crystal & symmetry & functional & result \\
\hline
Ba26EuGe12O3 & I4/m & r2SCAN & ρ 5.10 g cm⁻³; decomposition energy ΔE_d (compound minus competing phases) 40 meV per atom; energy of cohesion 3.55 eV/atom \\
triclinic Pt₁₅RuAsS₁₅ & P1, no. 1 & r2SCAN & ρ 10.72 g cm⁻³; decomposition energy ΔE_d (compound minus competing phases) 103 meV per atom; energy of cohesion 4.77 eV/atom \\
monoclinic K₂Ti₂O₅ & C2/m, no. 12 & r2SCAN+rVV10 & ρ 3.05 g cm⁻³; decomposition energy ΔE_d (compound minus competing phases) 12 meV per atom; energy of cohesion 5.83 eV/atom \\
trigonal HgMo₂Te₄ & P-3m1, no. 164 & r2SCAN+rVV10 & ρ 8.08 g cm⁻³; decomposition energy ΔE_d (compound minus competing phases) 18 meV per atom; energy of cohesion 3.46 eV/atom \\
Hf3Zr3Os4Hg3 & R3m & r2SCAN & ρ 14.62 g cm⁻³; decomposition energy ΔE_d (compound minus competing phases) 219 meV per atom; energy of cohesion 5.70 eV/atom; Fermi-level density of states 0.62 per eV per atom \\
triclinic PbTe₂₃S₁₁O₈₀(SO₄) & P1, no. 1 & r2SCAN+rVV10 & ρ 4.73 g cm⁻³; decomposition energy ΔE_d (compound minus competing phases) 20 meV per atom; energy of cohesion 4.04 eV/atom \\
cubic Ca₂HgGa & Fm-3m, no. 225 & r2SCAN & ρ 5.71 g cm⁻³; decomposition energy ΔE_d (compound minus competing phases) 26 meV per atom; energy of cohesion 2.41 eV/atom; Fermi-level density of states 0.54 per eV per atom \\
monoclinic Sr₉B₈O₇N₁₂ & Pm, no. 6 & r2SCAN+rVV10 & ρ 3.90 g cm⁻³; decomposition energy ΔE_d (compound minus competing phases) 139 meV per atom; energy of cohesion 5.83 eV/atom \\